isolated slab with 6 metal-atom layers built from bulk P42/nmc ZrO₂ in the (110) orientation, indexed on a 3.6 × 3.6 × 5.2 Å cell, with 2 HCl taken up on each face per 26 Å² cell by r2SCAN+rVV10 (remark: not checked against measurements; it may have no barrier to the lower form; only metastable) → mean Cl–cation distance for Cl atoms bonded to 1 cation at the surface 2.47 Å, average net Bader charge of Cl with 1 cation neighbor at the surface -0.65 e, mean surface M–(μ_4-O) bond distance 2.22 Å, average Bader charge of 4-fold coordinated surface O -1.34 e, avg. M–OH bond length (surface OH, bound to 2 cations) 2.13 Å, mean Bader charge qB of surface OH species shared by 2 metal centres -0.67 e
a free-standing (010) film of 10 cation layers cut from β (C2/m) Ga2O3, indexed on a 12.2 × 3.0 × 5.8 Å cell, with 3 HCl taken up on each face per 69 Å² cell by r2SCAN+rVV10 (remark: not checked against measurements; sensitive to the arrangement of H) → mean bond length of Cl bound to 1 cation (at the face with the lower vacuum level) 2.24 Å, mean Bader charge of Cl bound to 1 cation (at the face with the lower vacuum level) -0.63 e, avg. Cl bond length (Cl CN = 2, lower-E_vac side) 2.32 Å, average Bader charge of 2-fold cation-coordinated chlorine at the lower-vacuum-level surface -0.53 e, avg. O bond length (O CN = 2, lower-E_vac side) 1.83 Å, average Bader charge of 2-fold cation-coordinated oxygen at the lower-vacuum-level surface -1.26 e
(100)-cut slab of B1-MgO (Fm-3m) with 8 cationic layers and vacuum on both sides, 2×2 cell, with 2 HCl taken up on each face per 35 Å² cell by r2SCAN+rVV10 (remark: not checked against measurements; sensitive to the arrangement of H) → mean bond length of Cl bound to 1 cation (at the face with the lower vacuum level) 2.49 Å, mean Bader charge of Cl bound to 1 cation (at the face with the lower vacuum level) -0.73 e, average bond length of ClH bonded to 1 cation on the surface with the lower vacuum level 2.65 Å, ⟨q_Bader⟩ for ClH coordinated by 1 cation on the lower-E_vac surface -0.10 e, avg. O bond length (O CN = 5, lower-E_vac side) 2.07 Å, average Bader charge of 5-fold cation-coordinated oxygen at the lower-vacuum-level surface -1.66 e
vacuum-separated Hf₀.₅Zr₀.₅O₂ (100) slab containing 6 cation layers and constructed from the monoclinic structure (space group P21/c), Hf and Zr in alternate planes, with 1 HCl taken up on each face per 27 Å² cell by r2SCAN+rVV10 (remark: not checked against measurements; sensitive to the arrangement of H) → mean bond length of Cl bound to 1 cation (at the face with the lower vacuum level) 2.46 Å, mean Bader charge of Cl bound to 1 cation (at the face with the lower vacuum level) -0.67 e, avg. O bond length (O CN = 2, lower-E_vac side) 1.95 Å, average Bader charge of 2-fold cation-coordinated oxygen at the lower-vacuum-level surface -1.18 e, avg. O bond length (O CN = 4, lower-E_vac side) 2.21 Å, average Bader charge of 4-fold cation-coordinated oxygen at the lower-vacuum-level surface -1.37 e
free-standing (100) slab of antipolar orthorhombic (Pbca) HfO₂ with 6 cation layers, indexed on a 10.0 × 5.2 × 5.0 Å cell, with 1 HCl taken up on each face per 26 Å² cell by r2SCAN+rVV10 (remark: not checked against measurements) → mean Cl–cation distance for Cl atoms bonded to 1 cation at the surface 2.44 Å, average net Bader charge of Cl with 1 cation neighbor at the surface -0.66 e, mean surface M–(μ_2-O) bond distance 1.97 Å, average Bader charge of 2-fold coordinated surface O -1.21 e, mean surface M–(μ_4-O) bond distance 2.19 Å, average Bader charge of 4-fold coordinated surface O -1.35 e
6-cation-layer unsupported (001) slab of anatase TiO₂ (space group I41/amd), 2×2 cell, with 3 HCl taken up on each face per 57 Å² cell by r2SCAN+rVV10 (remark: not checked against measurements; sensitive to the arrangement of H) → mean bond length of Cl bound to 1 cation (at the face with the higher vacuum level) 2.36 Å, mean Bader charge of Cl bound to 1 cation (at the face with the higher vacuum level) -0.62 e, avg. Cl bond length (Cl CN = 2, higher-E_vac side) 2.46 Å, average net Bader charge of Cl with 2 cation neighbors at the face with the higher E_vac -0.61 e, avg. O bond length (O CN = 2, higher-E_vac side) 1.79 Å, average net Bader charge of O with 2 cation neighbors at the face with the higher E_vac -1.04 e
freestanding AlN thin film with (0001) orientation and 6 cation layers derived from the wurtzite structure (P63mc), 2×2 cell, with 2 × (Cl⁻ added on the positive face and H⁺ added on the negative face) per 33 Å² cell by r2SCAN+rVV10 (remark: not checked against measurements) → mean bond length of Cl bound to 1 cation (at the polarization's positive face) 2.15 Å, mean Bader charge of Cl bound to 1 cation (at the polarization's positive face) -0.83 e, ⟨M–Cl⟩ bond length of 2-coordinated Cl at the positive polar (P⁺) termination 2.40 Å, average Bader charge of Cl_2c on the P+ surface -0.83 e, ⟨M–N⟩ bond length of 4-coordinated N at the positive polar (P⁺) termination 1.89 Å, average Bader charge of N_4c on the P+ surface -2.41 e
unsupported 8-cation-layer slab model of the (0001) surface of α-Al₂O₃ (corundum, R3̄c), indexed on a 4.8 × 4.8 × 13.0 Å cell, with 1 × (O replaced by 2 Cl) on each face per 20 Å² cell by r2SCAN+rVV10 (remark: not checked against measurements) → mean Cl–cation distance for Cl atoms bonded to 1 cation at the surface 2.08 Å, average net Bader charge of Cl with 1 cation neighbor at the surface -0.78 e, mean surface M–(μ_4-Cl) bond distance 2.43 Å, average Bader charge of 4-fold coordinated surface Cl -0.87 e, mean surface M–(μ_3-O) bond distance 1.79 Å, average Bader charge of 3-fold coordinated surface O -1.65 e